First-principles data

When an In atom (bonded to 6 O; 3.44 Å from the defect) at an O vacancy with one H 3.7 Å away (charge -1; as H on metal; the missing O was bonded to 1 In, 1 Ga and 1 Zn; the metals nearest to the vacant site are In at 2.2 Å, In at 2.6 Å, Ga at 3.3 Å, Zn at 3.6 Å and Ga at 3.8 Å) in a-In–Ga–Zn–O with cation ratio In:Ga:Zn = 2:1:1 is calculated with DFT (r2SCAN) (remark: not checked against measurements; a learned potential made the glass; it may ionize in a larger cell; metals trap two of the electrons, and in HSE06 such forms are almost never as stable as charge +1; includes a lasting rearrangement of the glass; without the cell's charged background, about 0.2 eV higher per unit of positive charge; with the core hole its sign may differ), the initial-state In 1s binding-energy shift (relative to its element's mean in the defect-free film) is -0.16 eV and the initial-state In 1s binding-energy shift (relative to the same atom without the defect) is 0.05 eV.
When H_i in a-In-Hf-Zn-O (In:Hf:Zn = 3:1:2) (N = 145 atoms, sample 1, E<sub>F</sub> − E<sub>CBM</sub> = 0, with respect to ½H<sub>2</sub>) is calculated with DFT (r2SCAN) (remark: a learned potential made the glass; not checked against measurements), the formation energy at the most stable site (charge +1) is -0.89 eV, the formation energy at the most stable site (charge -1, counting only the hydride at -1) is 0.36 eV and the formation energy at the most stable site (charge -1, as a hydroxyl beside two trapped electrons) is -0.30 eV.
When the Zn<sub>Si</sub>–Cr<sub>i</sub> pair in elemental silicon (charge 0, spin 2, about Cs symmetry, nucleus: Cr with 1 Zn at 2.45 Å and 9 Si at 2.54 to 2.84 Å, part of the defect and with the most spin) is calculated with DD-PBE0 on HSE06 geometries, the net spin on the atom (in its Voronoi cell) is 3.404 electrons.
When the Y<sub>Al</sub>–O<sub>i</sub> pair in alpha-aluminium oxide (space group R-3c, #167) (charge -1, spin 1/2, about C1 symmetry, nucleus: Y with 7 O at 2.09 to 2.30 Å, part of the defect, 3.87 Å from the atom with the most spin) is calculated with PBEsol on HSE06 geometries (remark: this charge is never the stable one; the isotropic part lacks core polarization), the isotropic ⁸⁹Y hyperfine coupling a is -8.81 MHz and the axial ⁸⁹Y hyperfine coupling b (A∥ = a + 2b) is -2.35 MHz.
When the Pt<sub>Al</sub> defect in aluminium nitride (charge +1, spin 1, about C3v symmetry, nucleus: Al with 4 N at 1.88 to 1.94 Å, 3.22 Å from the atom with the most spin, mean of 3 alike) is calculated with r²SCAN on HSE06 geometries (remark: the isotropic part lacks core polarization), the isotropic ²⁷Al hyperfine coupling a is 4.55 MHz and the axial ²⁷Al hyperfine coupling b (A∥ = a + 2b) is 0.58 MHz.
When a C atom (in C5H7O2; bonded to 3 H and C; 2.8 Å above the adsorbate-free surface's top heavy atom) of reacted acetylacetone (enol) (split into C5H7O2 (on Ga) and H (on O)) on hydroxylated β-Ga2O3(010), with 5.8 terminal OH and 5.8 bridging OH per nm² (coverage 0.73 per nm²) is calculated with HSE06 ΔSCF on r²SCAN+rVV10 geometries (remark: not checked against measurements; other products may be lower), the core-level C 1s binding-energy shift (relative to C bonded to 3 H and C in gaseous Hacac, 1.49 Å from its heavy neighbour) is -0.52 eV.
When the etch step CF3I(g) → CF3 (on 1 O) + I (on 2 Hf), with the surface's O-Hf and Hf-O formed, and O-Hf and Hf-O parted (CF3I breaking its C-I bond) on uncovered monoclinic HfO<sub>2</sub> (001) (A = 1.06 nm² per surface cell) is calculated with HSE06-D3(BJ)//r²SCAN+rVV10 (remark: not checked against measurements; the surface is metastable, as it has a lower form), the adsorption energy before reaction (negative if bound) is -0.80 eV and the reaction energy (from the separated reactants to the product) is -3.37 eV.
We ran DFT (PBEsol) on wurtzite GaN with 16.7% Sb on the cation sublattice (stress-free, one Ga<sub>40</sub>Sb<sub>8</sub>N<sub>48</sub> SQS, homogeneous ferroelectric reversal along the path through the layered-hexagonal nonpolar reference) (remark: not checked against measurements; an electronic state is unsure; a structure has almost no gap, so the k-mesh may be too coarse) and found that its energy of the reversed state relative to the start, with the dopants left in place is 9.8 meV per formula unit.
We ran RPBE//r²SCAN+rVV10 on the reaction Br(g) → Br(surface) on initially bare GaAs(110), after adsorbing 8.9 Br per nm² (1.35 nm² cell) (remark: r2SCAN+rVV10 missed its lab check on metals; a rebuilt layer, which a real surface needn't reach) and found that its mean reaction energy (from zero up to this coverage) is -2.23 eV.
When a surface O atom (bonded to Ir, and to Ti of the adsorbate; 0.7 Å above the adsorbate-free surface's top heavy atom) beside intact adsorbed TiF4 on Ir(111), with a quarter layer of O in fcc hollows (2×2) (coverage 0.98 per nm²) is calculated with r²SCAN ΔSCF on r²SCAN+rVV10 geometries (remark: its lab check passed, but had no case like this; partly dissociated, with a bond stretched by over 18%; a bond of the surface opens), the core-level O 1s binding energy (from the Fermi level, calibrated to one measured line) is 529.12 eV.
When BH2 adsorbed on Mo(321) precovered with 3.6 N(CH3)2 per nm² (1.11 nm² cell) is calculated with rev-vdW-DF2 (remark: the layer rearranges into a higher form than its reference, and a lower one may exist), the net Bader charge on the adsorbate is -0.82 e, the work function change on adsorption is 0.01 eV and the highest harmonic wavenumber of the adsorbate is 1936 cm-1.
We ran HISS on a vacancy of Si next to interstitial H in α-quartz SiO2 (space group P3221) (net spin 1 μB at charge -2 and 0 μB at charge -3, in a metastable form at charge -3) (remark: one charge is never the lowest (negative U); an unsure charge correction; other motions may carry the capture; the carrier changes its orbital on the way; one vibration describes it poorly; such barriers missed their lab check, and real ones can be far lower) and found that its Marcus capture barrier (hole capture at charge -3) is 1.88 eV.
We ran r²SCAN+rVV10 on an F atom (bonded to Si, and to Zr of the surface; F-Si 1.67 Å, F-surface Zr 2.35 Å) of intact adsorbed SiF4 on ZrO<sub>2</sub>(-111) (monoclinic, clean surface) (coverage 0.75 × 10¹⁴ cm⁻²) (remark: at best metastable, as a reacted form is lower) and found that its height above the adsorbate-free surface's top heavy atom is 0.9 Å.
When a Zn atom (bonded to 4 O at 1.88 to 2.04 Å) in amorphous Ga-Zn-O with Ga:Zn = 1:5 (defect-free quenched configuration #4) is calculated with DFT (r2SCAN) (remark: such values missed their lab check; a learned potential made the glass), the quadrupole coupling C_Q of ⁶⁷Zn is 24.3 MHz and the field-gradient asymmetry η is 0.21.
We ran ωB97X-V on the transition state of the gas-phase silylation NiCl2 + SiHCl3 → Ni(SiCl3)Cl + HCl (singlet path) and found that its magnitude of the imaginary frequency is 614 cm-1, its Ni-H distance (additional bond between the two reactants) is 1.44 Å, its Ni-H Mayer bond order (additional bond between the two reactants) is 0.62, its Cl-Si distance (additional bond between the two reactants) is 2.61 Å, its Cl-Si Mayer bond order (additional bond between the two reactants) is 0.35 and its total Hirshfeld charge on the first reactant's atoms is -0.11 e.
We ran DFT (r2SCAN) on an In atom (neighbours O at 2.00, 2.11, 2.13, 2.30 and 2.36 Å; nearest metal Ga at 3.03 Å; 2.39 Å from the defect) at an O vacancy (charge +2; the missing O was bonded to 2 In and 2 Ga; nearest metals Ga at 2.2 Å, In at 2.4 Å, In at 2.5 Å, Ga at 3.0 Å and Ga at 3.3 Å) in a-In–Ga–Zn–O with cation ratio In:Ga:Zn = 2:3:1 (remark: such values missed their lab check, which had only other elements; a learned potential made the glass) and found that its quadrupole coupling C_Q of ¹¹⁵In is 213 MHz and its field-gradient asymmetry η is 0.55.
When the reaction Zr* + 4 F* + 3 HI(g) → Zr vacancy + ZrFI3(g) + 3 HF(g) at a top Zr atom (originally bonded to 6 F; already out on the surface, 6.4 Å from its lattice site) on fluorinated monoclinic ZrO<sub>2</sub>(-111) surface at a F coverage of 18.0 nm⁻² (with surface reconstruction, 1.33 nm² surface cell) is calculated with rev-vdW-DF2//r²SCAN+rVV10 (remark: r2SCAN+rVV10 missed its lab check on which materials etch; the surface has many rebuilt forms, and lower ones may exist; the surface is metastable, as it has a lower form), the overall reaction energy per atom removed is 3.05 eV.
We ran r²SCAN+rVV10//rev-vdW-DF2 on adsorbed Si<sub>2</sub>H<sub>6</sub> on Si-terminated NbSi<sub>2</sub>(10-12) carrying 16.3 pre-adsorbed F per nm² (lateral cell area: 1.53 nm²) (remark: the same calculation in rev-vdW-DF2 missed its lab check on clean surfaces; the surface itself rearranges; it may split as it lands; an adsorbed state may be short-lived; the layer has a lower arrangement that the search missed; may include a further rebuilding of the surface; it binds differently on the clean surface) and found that its change in adsorption energy from the clean surface (positive if weaker) is 0.66 eV.
We ran DFT (r2SCAN) on the Ta<sub>i</sub> defect in molybdenum monocarbide (space group P-6m2, #187) (remark: not checked against measurements; it pushes an atom of Mo off its site) and found that its solution energy (against bulk Ta) is 8.38 eV.
When the gas-phase oxidative addition Ir(EtCp) + GeH4 → IrH(EtCp)(GeH3) is calculated with r²SCAN-D4//ωB97X-D3(BJ) (remark: the same calculation in ωB97M-V missed its lab check on transition metals' reaction enthalpies; strong spin-orbit coupling is left out), the reaction enthalpy at 298 K is -307.6 kJ/mol.
When an O atom (bonded to 4 In; 3.26 Å from the defect) at an O vacancy holding one H (charge +1; as H on metal; the missing O was bonded to 4 In; nearest metals In at 2.3 Å, In at 2.4 Å, In at 2.5 Å, In at 2.6 Å and In at 3.5 Å) in amorphous In<sub>2</sub>O<sub>3</sub> (a-In<sub>2</sub>O<sub>3</sub>) is calculated with DFT (r2SCAN) (remark: not checked against measurements; a learned potential made the glass; without the cell's charged background, about 0.2 eV higher per unit of positive charge; with the core hole its sign may differ), the initial-state O 1s binding-energy shift (relative to its element's mean in the defect-free film) is 0.17 eV and the initial-state O 1s binding-energy shift (relative to the same atom without the defect) is 0.02 eV.
When the recoil ejection of H from the surface of GaN(10-10) slab whose top Ga atoms each carry one F and whose top N atoms each carry one H (T = 0 K, cell area A = 0.99 nm², E<sub>recoil</sub> = 5.469 eV, outward and ⊥ surface, H bound to 1 surface N, height −0.65 Å relative to the topmost atom, single trajectory) is calculated with r²SCAN molecular dynamics, the kinetic energy of the H along the normal (at 1.79 fs) is 3.43 eV, the kinetic energy of the H along the normal (at 4.33 fs) is 1.35 eV, the kinetic energy of the H along the normal (at 8.36 fs) is 0.57 eV, the kinetic energy of the H along the normal (at 14.17 fs) is 0.31 eV and the kinetic energy of the H along the normal (at 21.49 fs) is 0.22 eV.
When an ordered monolayer of the aminosilane C15H33NSi (O-H* + R-SiMe2(NMe2) → O-SiMe2R* + HNMe2, R = undec-10-enyl) on fully OH-capped 4H-SiC(0001) surface, one OH per topmost Si (Γ = 3.05 molecules nm⁻², 1/cell) is calculated with optB88-vdW on rev-vdW-DF2 geometries (remark: not checked against measurements; on the hexagonally stacked one of this polytype's two terraces; the reference surface relaxed to a lower form), the reaction energy per molecule (from the uncoated surface and the gas, negative if favourable) is -1.34 eV.
When the Tc<sub>Ge</sub> defect in rutile germanium oxide (charge -1, S = 1, approximately D2h symmetry) is calculated with hybrid DFT (HSE06), the net spin on all the Ge atoms is 0.01 electrons, the net spin on all the O atoms is 0.36 electrons and the net spin on all the Tc atoms is 1.62 electrons.